Calculations on LaTaO4 in P2/c (on the lattice of YTaO4) with r2SCAN meta-GGA (remark: doubtful) yield a hole mass (harmonic mean over directions) of 1.191 m_e. With DFT (PBE), we obtain for Ga5AlP6 in Cm (-3% uniaxial strain along [010], other dimensions held) a hole mass (harmonic mean over directions) of 0.238 m_e, an energy relative to the unstrained cell of 9.836 meV/atom and a uniaxial stress, positive in tension of -4.987 GPa. Calculations on marcasite-type ruthenium diarsenide in Pnnm (+3% biaxial strain in the (001) plane) with WC (remark: doubtful) yield a hole mass (harmonic mean over directions) of 1.099 m_e. With DFT (PBE), we obtain for Al1 Ga2 In1 O6 in P3̄m1 (+1.5% biaxial strain in the (10-10) plane) (remark: doubtful) a hole mass (harmonic mean over directions) of 1.585 m_e. Calculations on Al1 Br2 Cl2 Cu1 in Cm (+2% uniaxial strain along [010]) with PBE+D3(BJ) (remark: doubtful) yield a hole mass (harmonic mean over directions) of 2.930 m_e. Calculations on bismuth tantalate (BiTaO₄) in I4₁/a (on the lattice of BiVO4) with WC yield a hole mass (harmonic mean over directions) of 1.422 m_e. Experiment gives Cu2S (chalcocite, P21/c) a hole mass of 1.5 m_e (approximate). Calculations on copper(I) sulfide (Cu₂S) in Pn3̄m with r2SCAN meta-GGA yield a hole mass (harmonic mean over directions) of 0.566 m_e, a shear modulus (Hill average) of 1.78 GPa, a Young's modulus (Hill average) of 5.29 GPa, an elastic constant C11 of 74.58 GPa and an elastic constant C12 of 70.96 GPa. Calculations on Cd1 Se1 Te1 Zn1 in Pmm2 (+2% uniaxial strain along [010], other dimensions held) with GLLB-SC yield a hole mass (harmonic mean over directions) of 0.224 m_e. Calculations on As1 Br1 Sn1 in P3m1 with r²SCAN+rVV10 (remark: doubtful) yield a hole mass (harmonic mean over directions) of 0.261 m_e. Calculations on Ag1 Cu1 K4 P2 in C2/m with DFT (PBEsol) yield a hole mass (harmonic mean over directions) of 1.857 m_e. Calculations on Be1 Hg1 Te4 Zn2 in C2 (+2.4% biaxial strain in the (001) plane) with DFT (PBEsol) yield a hole mass (harmonic mean over directions) of 0.157 m_e, an energy relative to the unstrained cell of 9.086 meV/atom and a mean in-plane stress, positive in tension of 2.176 GPa. Calculations on Al4Te2SeS in P3m1 with r²SCAN+D3(BJ) yield a hole mass (harmonic mean over directions) of 0.414 m_e. With AM05, we obtain for PbCdSe2 in Cm a hole mass (harmonic mean over directions) of 0.726 m_e. With PBEsol+D3, we obtain for Al1 Cd1 In1 O4 in R3m (+2% uniaxial strain along [11-20]) (remark: doubtful: the differences between the cells may be largely numerical noise or rounding) a hole mass (harmonic mean over directions) of 2.685 m_e. Calculations on Al1 Cu2 Ga1 S4 in I4̄ with DFT (PBE) yield a hole mass (harmonic mean over directions) of 0.530 m_e. In the lab, TiO2 (anatase, I41/amd) shows a hole mass of 0.8 m_e. Calculations on rutile titanium dioxide with mBJ yield a hole mass (harmonic mean over directions) of 2.508 m_e.